Simulation summary

With TASK, we obtain for an O vacancy near the (11-20)-oriented 4H-SiC/SiO2 interface (layer: amorphous SiO2, distance from interface 1: 2.0 Å, bonded atoms: 2 Si) (remark: one site in one model; shallow levels aren't counted; the defect moves or rebonds away from this site; a nearby site is lower; a lower state of another sort isn't counted) a stable charge with the Fermi level at the VBM of 4H-SiC of 0.00 e and a stable charge with the Fermi level at the CBM of 4H-SiC of -2 e.
With TASK, we obtain for H_i near the Al2O3/4H-SiC(0001) interface (3.7 Å into the amorphous Al2O3 from interface 1, the Si face, (0001), of 4H-SiC against Al2O3, bonded to 1 O at charge +1, bonded to 2 Al at charge -1) (remark: one site in one model; shallow levels aren't counted; its depth differs with its charge) a stable charge with the Fermi level at the VBM of 4H-SiC of 1 e and a stable charge with the Fermi level at the CBM of 4H-SiC of -1 e.